Compound & Case & Method & Remark & Result \\
\hline
CuInP2S6-type monolayer of CuBiP2Se6 in its polar form & the polar form is taken with its dipole pointing up, in an applied vertical field D/ε0, positive upward, atoms held fixed, steps are vacuum above minus below, without the applied field's own drop & r²SCAN+rVV10 & not checked against measurements & ΔV at D/ε_0 = -2 V/nm -831.4 mV; ΔV at D/ε_0 = -1 V/nm -270.8 mV; ΔV at D/ε_0 = -0.4 V/nm 65.5 mV; ΔV at D/ε_0 = 0 V/nm 289.7 mV; ΔV at D/ε_0 = 0.4 V/nm 513.9 mV; ΔV at D/ε_0 = 1 V/nm 850.2 mV \\
a CuInP2S6-type monolayer of CuGaP2Se6 in its polar form & the polar form is taken with its dipole pointing up, in an applied vertical field D/ε0, positive upward, atoms held fixed, steps are vacuum above minus below, without the applied field's own drop & HSE06 on r²SCAN+rVV10 geometries & not checked against measurements & ΔV at D/ε_0 = -2 V/nm -721.2 mV; ΔV at D/ε_0 = 0 V/nm 358.7 mV; ΔV at D/ε_0 = 2 V/nm 1438.7 mV \\